{"compound": "clean m-HfO₂(-111)", "system": "C atom (in C9H17N2Zr; bonded to 3 H and N; 1.6 Å above the adsorbate-free surface's top heavy atom) of the adsorbed product of the step ZrCp(NMe2)3 → Zr(C5H5)(NMe2)2* + NMe2*, coverage 0.76 × 10¹⁴ cm⁻²", "method": "PBEsol ΔSCF on r²SCAN+rVV10 geometries", "remark": "its lab check passed, but had no case like this; the product may have lower forms", "core-level C 1s binding energy (from the vacuum level of the adsorbate-free surface, calibrated to one measured line) [eV]": 291.00}